Simulation summary

FeRu₂Sc₃ (Cmmm); PBEsol+DMFT; max. long-lived d moment (PM state) 1.396 Bohr magnetons; maximum instantaneous local moment of a d shell 2.068 Bohr magnetons; m*/m_band 2.060
Ni₄PdFe (P3̄m1), 2/2 superlattice; PBEsol+DMFT; max. long-lived d moment (PM state) 2.115 Bohr magnetons; maximum instantaneous local moment of a d shell 2.530 Bohr magnetons